First-principles data

Crystal & Case & Theory & Ca–C separation [angstrom] \\
\hline
gaseous CaMe⁻ & singlet, anion of: methylcalcium & ωB97X-D3(BJ) & 2.421 \\